First-principles data

Task: estimate the HSE06 hybrid DFT result for SnWS2Se2 (Pm) (4 GPa).
Answer: computed band gap 0.00 eV

Task: estimate the r2SCAN meta-GGA result for SiSb4Te7 (P-3m1) (+2.4% biaxial strain in the (0001) plane).
Answer: computed band gap 0.21 eV

Task: estimate the WC result for CoPdSi (P6_3/mmc).
Answer: computed band gap 0.00 eV

Task: estimate the sX-LDA result for C2H12F6N6Ti (C2/m) (8 GPa).
Answer: computed band gap 3.82 eV

Task: estimate the HSE06+D3 result for InSe (C2/m) (under biaxial strain of -1.5% in the (100) plane) (remark: doubtful: the k-points may have missed a band edge, or a crossing of bands).
Answer: computed band gap 2.09 eV
Experimentally, unstrained InSe (phase not stated) has a band gap of 1.25 eV.

Task: estimate the HSE06 hybrid DFT result for LaCuF6 (R-3).
Answer: computed band gap 3.75 eV

Task: estimate the DFT (PBEsol) result for Mn2CoPt2Pd3 (Amm2) (5 GPa).
Answer: computed band gap 0.00 eV

Task: estimate the DFT-LDA result for C30H15IN9 (P1) (3 GPa).
Answer: computed band gap 0.00 eV

Task: estimate the r2SCAN+rVV10 result for Ti2ZrMoSe8 (C2/m) (under biaxial strain of -1.5% in the (100) plane).
Answer: computed band gap 0.00 eV

Task: estimate the HSE06 hybrid DFT result for CaPbMo2O8 (I-4).
Answer: computed band gap 4.11 eV

Task: estimate the PBEsol+DMFT result for C11b Cr2Al (I4/mmm) (+0.5% uniaxial strain along [001]).
Answer: computed band gap 0.00 eV

Task: estimate the HSEsol result for Au4B4TeSSe6 (P1).
Answer: computed band gap 1.29 eV

Q: What does HSE06 hybrid DFT give for Cd5HgO6 (C2/m) (under biaxial strain of -0.8% in the (001) plane) (remark: doubtful)?
A: The computed band gap is 0.26 eV.

Q: What does DFT (PBEsol) give for YCuO3 (Pbcm)?
A: The computed band gap is 0.97 eV.

Task: estimate the HSE06 hybrid DFT result for NpCuSbO (P4/nmm).
Answer: computed band gap 0.00 eV

Task: estimate the DFT (PBEsol) result for CsCl-type MnPd (under biaxial strain of +2.4% in the (001) plane) (remark: not the ground state).
Answer: computed band gap 0.00 eV
Measurements on unstrained MnPd (P4/mmm) find a band gap of 0 eV (metallic, no gap).

Task: estimate the HSE06 hybrid DFT result for K3TaSeTe3 (R3m) (+1% uniaxial deformation along [0001]).
Answer: computed band gap 2.06 eV

Q: What does HISS give for A15 V3Ge (Pm-3n) (strained +5.4% in shear between [110] and [001])?
A: The computed band gap is 0.00 eV.
Experimentally, unstrained V3Ge (A15, Pm-3n) has a band gap of 0 eV (a metal, no gap).

Q: What does HSE06 hybrid DFT give for PtCu4Ni2 (P-1)?
A: The computed band gap is 0.00 eV.

Q: What does PBEsol+DMFT give for PtFeP2 (P21/m) (on the lattice of RuFeP2)?
A: The computed band gap is 0.00 eV.

Task: estimate the DD-RSH-CAM result for Hf4O4TeS3 (I4mm) (I4mm configuration, 57% heteroatomic pairs).
Answer: computed band gap 2.19 eV

Q: What does r2SCAN meta-GGA give for Sr4Pd2Au (R3m) (R3m configuration, 50% heteroatomic pairs)?
A: The computed band gap is 0.00 eV.

Q: What does DFT (PBEsol) give for Ba2Bi2O5 (P21/c) (+1.5% uniaxial strain along [010], other dimensions held)?
A: The computed band gap is 1.93 eV.

Task: estimate the r2SCAN+rVV10 result for ordered Si3.5Ge0.5C3 (R3m) (3 GPa).
Answer: computed band gap 0.00 eV

Q: What does DFT-LDA give for Mn3Co2 (C2/c)?
A: The computed band gap is 0.00 eV.

Task: estimate the DFT (PBEsol) result for wurtzite InSb.
Answer: computed band gap 0.00 eV
Experiment gives InSb (F-43m) a band gap of 0.17 eV (298 K, direct).

Q: What does r2SCAN+D4 give for Te3Se4 (C2/m) (6 GPa)?
A: The computed band gap is 0.00 eV.

Q: What does HSE06 hybrid DFT give for C10H10Br2N2Pd (C2/m) (under biaxial strain of -3% in the (100) plane)?
A: The computed band gap is 3.49 eV.

Task: estimate the HSE06+D3(BJ) result for Se3S2 (Cc).
Answer: computed band gap 2.30 eV

Q: What does LAK give for PtZr3S6Se2 (R-3m)?
A: The computed band gap is 0.62 eV.

Task: estimate the HSE06 hybrid DFT result for SnNb2O6 (C2/c).
Answer: computed band gap 2.50 eV
Experimentally, it has an optical gap of 2.3 eV (powder, diffuse reflectance).

Q: What does HSE06 hybrid DFT give for Na5InF8 (R-3m) (C2/m before relaxation)?
A: The computed band gap is 6.71 eV.